1. decomposition of adsorbed AlH(CH3)I to adsorbed AlHI and adsorbed CH3 on Al/Sc-terminated Al3Sc(111): rev-vdW-DF2 length of the breaking Al-C bond in the transition state 2.36 Å, transition-state imaginary-mode wavenumber with immobile slab atoms, sign dropped 161 cm^-1, net adsorbate charge at the transition state from Bader analysis -1.07 e, ΔZPE‡ (forward) -0.03 eV
2. elementary step AlH(CH3)2* + * → AlH(CH3)* + CH3* on Al-terminated RuAl(100): rev-vdW-DF2 (remark: the saddle has no imaginary mode on a rigid slab) length of the breaking Al-C bond in the transition state 2.68 Å, net adsorbate charge at the transition state from Bader analysis -0.57 e, ΔZPE‡ (forward) -0.02 eV